DFT results

Within PBEsol ΔSCF on r²SCAN+rVV10 geometries, a Ti atom (in C6H18N3O3Ti; bonded to 3 N, and to O of the surface) of the adsorbed product of the step O-Ti(NMe2)3* + O3 → O-Ti(NMe2)2(NMeCH2-OOOH)* (earlier: Ti(NMe2)4 binds at O-H and loses NMe2 as HNMe2) on anatase TiO2(001) hydroxylated to 4.7 terminal OH groups/nm² (θ = 0.78 nm⁻²) (remark: its lab check passed, but had no case like this; the real surface's full reconstruction is left out; the product may have lower forms; less sure for a transition metal in a compound) is found to have a Ti 2p3/2 binding energy shift relative to the substrate peak of -1.92 eV.
A surface Ti atom (bonded to 3 N, and to N of the adsorbate; 0.7 Å above the adsorbate-free surface's top heavy atom) beside intact adsorbed NH2 on fully NH-covered TiN(111), with NH on the N sites that continue the bulk lattice (θ = 1.08 nm⁻²) was studied in RPBE ΔSCF on r²SCAN+rVV10 geometries (remark: its lab check passed, but had no case like this; an idealized termination; at best metastable, as a reacted form is lower; a bond of the surface opens), where its Ti 2p3/2 binding energy shift relative to the substrate peak equals 0.71 eV.